First-principles data

Crystal	Space group	Case	Method	Remark	Result
Ta (tantalum metal)	#229	(5 5 -2) face, unreconstructed, vicinal to (110)	PBEsol	not checked against measurements	surface energy per unit area 2.87 J/m2
Hf0.5Zr0.5O2:(In,Nb) in the polar Pca2₁ phase, on 12.5% and 12.5% of cation sites respectively	-	stress-free, one quasi-random Hf12Zr12In4Nb4O64 cell, uniform polarization reversal with oxygen crossing the cation planes, through Pbcm	r2SCAN+rVV10	not checked against measurements	ferroelectric switching barrier 131.4 meV per formula unit; energy of the switched state referenced to the as-built state, dopants staying on the same sites 2.4 meV per formula unit; ferroelectric polarization Ps along c, half of the total reversal 2P_s 67.6 μC/cm²
the gas-phase ion-pair formation e⁻ + BH(OH) → B(OH)⁺ + H⁻ + e⁻	-	-	ωB97M-V//ωB97X-D3(BJ)	not checked against measurements	thermochemical threshold at 0 K 11.19 eV
amorphous Si3N4 with 4.3 NH2 and 4.3 NH per nm²	-	bis(2,4-dimethylpentadienyl)ruthenium adsorbed on a full inhibitor layer of acetic acid (bound by AcOH + NH2* → C2H3O2* + NH3; 4.3 per nm²), 1.16 nm² cell	r2SCAN+rVV10	one patch of a glass that a learned potential made; the slab has a lower form	d_min(H_molecule–O_inhibitor) 2.38 angstrom; height of the precursor's Ru relative to the undisturbed layer's topmost non-H atom 1.9 angstrom; net Bader charge of the adsorbed molecule 0.03 e
aqueous [La(C4H4O6)(H2O)7]⁺	-	capped square antiprismatic, singlet, ligand bound by 2 carboxyl O, protonated at alcohol O ×2; ligand, in any protonation state: L-tartrate	B3LYP-D4/C-PCM with 12 explicit outer waters	-	average La–O bond distance for coordinated carboxy groups 2.600 angstrom; average lanthanum–water bond length 2.681 angstrom; hydrogen-bond number NHB (donor: solute, acceptor: outer waters) 11; nHB accepted from outer-shell waters 6
V_O with 2 added F near the a-HfO2/a-InGaZn4O7 interface	-	6.7 Å into the amorphous InGaZn4O7 from interface 1	HISS	one site in one model; a nearby site is lower; a lower state of another sort isn't counted; not checked against measurements	binding energy of 2 F relative to free atoms (positive = bound), in charge state 0 before and after 9.35 eV
polar orthorhombic (Pca21) Hf0.5Zr0.5O2 with Ga on 6.25% of the cation sites and compensating vacancies on 1.56% of the O sites	-	clamped to the polar phase's (001) plane at -2% biaxial strain, in its own lowest orientation, one quasi-random Hf15Zr15Ga2O63 cell	r2SCAN+rVV10	not checked against measurements	calculated bandgap energy (counting any defect levels) 4.01 eV
the gas-phase dissociative electron attachment e⁻ + CH2(SiH3)2 → SiH3CH2SiH2⁻ + H	-	parent molecule: 1,3-disilapropane	r2SCAN-D4//ωB97X-D3(BJ)	not checked against measurements	thermochemical threshold at 0 K 2.39 eV
the reaction Ti(CH3)* + H* → Ti* + CH4* on N/Ti-terminated TiN(100)	-	-	r2SCAN+rVV10//rev-vdW-DF2	this method puts whole depositions too far uphill	reaction energy E_rxn, non-interacting separate adsorbates 0.29 eV
a-SiO2 slab with 4.1 surface OH per nm²	-	reaction AlMe2(OiPr) → AlC4H10O* + CH3* (AlMe2(OiPr) = isopropoxodimethylaluminium), 1.45 nm² cell	HSE06-D3(BJ)//r2SCAN+rVV10	r2SCAN+rVV10 missed its lab check on barriers; one patch of a glass that a learned potential made; the slab has a lower form	apparent barrier (transition state vs. separated reactants) 1.81 eV
free-standing HfO2(111) (cubic P-43m parent phase, thickness of 5 cation layers)	-	bare, held to its symmetry	r2SCAN on r2SCAN+rVV10 geometries	not checked against measurements; keeps its phase only while its symmetry is held	surface energy per unit area (mean of both faces) 1.24 J/m2; energy with respect to the bulk monoclinic (P21/c) phase 518.9 meV per cation; absolute value of the vacuum-level discontinuity across the film 0.05 eV
amorphous InGaZnO4 of low density (4.75 g/cm³)	-	Zn atom (neighbours O at 1.83, 1.88 and 1.88 Å; nearest metal Zn at 2.95 Å; 2.43 Å from the defect) at an O vacancy (charge +2; the missing O was bonded to 2 In and 1 Zn; nearest metals Zn at 2.4 Å, Zn at 2.8 Å, In at 2.9 Å, Ga at 3.9 Å and Zn at 4.0 Å)	LAK ΔSCF on r2SCAN geometries	not checked against measurements; a learned potential made the glass; includes a lasting rearrangement of the glass; without the cell's charged background, about 0.2 eV higher per unit of positive charge	Zn 2p binding energy relative to the average for zinc in the defect-free film 0.74 eV
clean Mo(110) surface	-	full inhibitor layer of butyl(dimethylamino)dimethylsilane (bound by SiMe2(nBu)(NMe2) → SiC8H20N* + ½ H2), 1.54 nm² cell, 2.0 molecules per nm²	r2SCAN+rVV10	-	mean surface-adsorbate C-Mo bond length 2.37 angstrom; mean surface-adsorbate N-Mo bond length 2.41 angstrom; average Bader charge on each molecule's largest adsorbed fragment -0.70 e; change in the surface-normal dipole moment per cell compared with the uninhibited surface, positive if its positive end is on the vacuum side 1.65 e Å
reaction TiF4* + Si* → TiF3* + SiF* on Si-terminated C54-TiSi2(111)	-	-	harmonic transition-state theory on rev-vdW-DF2	this method missed its lab check on barriers; the saddle is only one stage's, and another may be higher; DFT didn't follow the whole path	log10 of the reverse rate constant in s⁻¹ at 300 °C, per site at unit coverages 6.4
the gas-phase reaction CoCp(CO) + SiH3OH → CoH(OSiH3)Cp(CO)	-	second reactant: a molecular model of a lone silanol, in its smallest model; surface modeled: silica	ωB97X-D3(BJ)	-	H···O distance for the cleaved bond in the product 2.39 angstrom; H–O Mayer bond order in the product (broken bond) 0.00; r(Co–H) for the bond formed in the product 1.44 angstrom; MBO of the newly formed Co–H bond in the product 0.83; r(Co–O) for the bond formed in the product 1.87 angstrom; MBO of the newly formed Co–O bond in the product 0.78
one Na atom on a free-standing pristine MoS2 monolayer with the trigonal prismatic 1H structure	-	where it lands, in a periodic sheet of 81 atoms	r2SCAN+rVV10	the spin state depends on the k-mesh	HOMO energy referenced to vacuum at the atom-bearing face -3.65 eV; E_LUMO − E_vac (atom side) -3.57 eV
c-silicon	-	Pd substitutional, charge -1, spin 1/2, about C1 symmetry, nucleus: Si with 4 Si at 2.34 to 2.36 Å, 3.88 Å from the atom with the most spin	PBEsol on HSE06 geometries	not the lowest state that a search found; the ground state is unsure; rough, as it's sensitive to the k-mesh; the isotropic part lacks core polarization	isotropic part of the ²⁹Si hyperfine tensor -17.8 MHz; A_dip(²⁹Si) (A∥ = A_iso + 2A_dip) -2.37 MHz
Ta2N (ditantalum nitride)	#162	H interstitial, another low site, H next to 6 Ta and 2 N, 2.14 Å from the nearest ideal Ta site	r2SCAN	not checked against measurements	energy relative to the most stable r2SCAN site (H with 6 Ta and 2 N neighbors) excluding zero-point energy 0.05 eV
Zn-doped wurtzite GaN with 6.25% cation substitution and compensating N vacancies on 2.08% of N sites	-	stress-free, one quasi-random Ga45Zn3N47 cell, single domain	LDA	not checked against measurements	piezoelectric modulus e33 0.84 C/m2; piezoelectric modulus e31 -0.44 C/m2; piezoelectric modulus e15 -0.32 C/m2; piezoelectric stress constant e31,f of a clamped thin film -0.66 C/m2
O-transfer step from adsorbed CH3N(CH3)CH2C(CH3)(O)O to the Cu(111) surface, CH3N(CH3)CH2C(CH3)(O)O* → CH3N(CH3)CH2C(CH3)O* + O*	-	-	harmonic transition-state theory on optB88-vdW//rev-vdW-DF2	the same calculation in rev-vdW-DF2 missed its lab check on barriers; a lower minimum than the products' lies just after the saddle	log10 of the reverse rate constant in s⁻¹ at 300 °C, per site at unit coverages 12.4
gas-phase reaction AlMe2(NHiPr) → AlMe2(NH2) + propene	-	-	transition-state theory on CCSD(T)//PBE0-D3(BJ)	not checked against measurements	log10[k∞(200 °C)/s⁻¹] -21.0; log10[k∞(300 °C)/s⁻¹] -15.0; log10[k∞(400 °C)/s⁻¹] -10.8
a free-standing (101) film of 6 cation layers cut from tetragonal (P42/nmc) Hf0.5Zr0.5O2	-	indexed on a 3.6 × 3.6 × 5.2 Å cell, Hf and Zr in alternate planes, bare, doped with 1 Sr for Hf and 1 O vacancy per 45 Å² cell, dopants in the outermost cation layer	r2SCAN+rVV10	not checked against measurements; the doped film is only metastable	mean Sr ECoN 7.0; mean distance from Sr to its bonded neighbours 2.513 angstrom; mean QTAIM charge of Sr 1.63 e; min. V_O–Sr spacing 4.09 angstrom; mean Δ(bond vector) far from dopants 0.09 angstrom
gas-phase dissociation Rh(hfac)(CO)2⁻ → Rh(hfac)(CO)⁻ + CO	-	hfac: hexafluoroacetylacetonato	ωB97M-V//ωB97X-D3(BJ)	not checked against measurements	D(0 K) 1.52 eV
polar orthorhombic (Pca21) ZrO2 with S on 3.12% of the anion sites	-	stress-free, Zr32O62S2 cell	LDA	not checked against measurements	lattice parameter a 5.245 angstrom; b-axis lattice parameter 5.050 angstrom; c-axis lattice constant 5.039 angstrom